Q: What does RPBE give for Sn/Pd(100) (single adatom) (remark: the same calculation in r2SCAN+rVV10 missed its lab check on metal adatoms; the slab's magnetism may be an artefact)?
A: The adatom binding energy relative to the free atom (negative = bound) is -4.646 eV.

Q: What does DFT-PBEsol give for Nb/Ta(100) (single adatom) (remark: the same calculation in r2SCAN+rVV10 missed its lab check on metal adatoms)?
A: The adatom binding energy relative to the free atom (negative = bound) is -7.111 eV.

Task: estimate the DFT-PBEsol result for Ag/Rh(110) (single adatom) (remark: the same calculation in r2SCAN+rVV10 missed its lab check on metal adatoms).
Answer: adatom binding energy relative to the free atom (negative = bound) -3.298 eV

Q: What does DFT-PBEsol give for Cl/Ag(100) (single adatom) (remark: not checked against measurements)?
A: The adatom binding energy relative to the free atom (negative = bound) is -3.388 eV.

Q: What does HSE06+D3(BJ)//r²SCAN+rVV10 give for the Hf monomer on monolayer WS2 (remark: the same calculation in r2SCAN+rVV10 missed its lab check on metal adatoms; the adatom is metastable, as it's lower once it enters or rearranges the surface; functionals disagree on its spin)?
A: The adatom binding energy relative to the free atom (negative = bound) is -2.080 eV.

Task: estimate the rev-vdW-DF2 result for a single Pt adatom on monolayer h-BN under 3% of biaxial tension (remark: the same calculation in r2SCAN+rVV10 missed its lab check on metal adatoms).
Answer: adatom binding energy relative to the free atom (negative = bound) -2.015 eV

Task: estimate the r²SCAN+rVV10 result for one Al adatom on the Ir(111) surface biaxially compressed by 3% (remark: this method missed its lab check on metal adatoms).
Answer: adatom binding energy relative to the free atom (negative = bound) -4.468 eV

Q: What does rev-vdW-DF2 give for a single W adatom on Si(111), with one F on each top Si atom (remark: the same calculation in r2SCAN+rVV10 missed its lab check on metal adatoms; the adatom is metastable, as it's lower once it enters or rearranges the surface; an idealized termination)?
A: The adatom binding energy relative to the free atom (negative = bound) is -4.118 eV.